Computed values

crystal	symmetry	system	functional	remark	result
ordered Si0.5Ge0.5	P1, triclinic	neutral vacant germanium site (Va(Ge)) (site 1 of 6), Si-rich limit, 24-atom supercell	LDA	doubtful: it includes the strain energy of another functional's geometry	E_form 3.06 eV
gallium(III) antimonide	I-4m2, tetragonal	neutral vacant antimony site (Va(Sb)), periodic cell with 32 atoms	r2SCAN	-	D(E) averaged from about 0.4 eV below to about 0.4 eV above E_F 0.395 states/eV per atom